According to optB88-vdW//rev-vdW-DF2, the reaction Ir(hfac)(CO)* → Ir(hfac)* + CO* on Ir(211) (hfac: hexafluoroacetylacetonate) (remark: the same calculation in rev-vdW-DF2 missed its lab check) has an activation barrier relative to the adsorbed reactant of 0.19 eV.

At the optB88-vdW//rev-vdW-DF2 level, dissociation of adsorbed SiBr3I into SiBr3* and I* on Si-terminated NbSi2(10-12) (remark: the same calculation in rev-vdW-DF2 missed its lab check) shows an activation barrier relative to the adsorbed reactant of 0.09 eV and a transition-state energy referenced to the vapour-phase reactant of -0.66 eV.

At the HSE06 ΔSCF on r2SCAN+rVV10 geometries level, an N atom (in NH; bonded to H, and to F and 2 Al of the surface) of reacted NH (turned into FHN (with F from the slab, on Al)) on fluorinated α-Al2O3(0001), with 15.3 bridging F per nm² (coverage 0.73 per nm²) (remark: not checked against measurements; other products may be lower) shows a N 1s chemical shift referenced to the nitrogen atom bonded to 3 H in the free NH3 molecule of 1.48 eV.

According to a collision-limit estimate on CCSD(T)//PBE0-D3(BJ) with Lindemann falloff, the gas-phase reaction (CH3)3CNH2 → CH3C(CH3)NH2 + CH3 (remark: not checked against measurements) has a decadic logarithm of the maximum rate coefficient in s⁻¹ at 300 °C in 100 Pa of N2 of -11.8.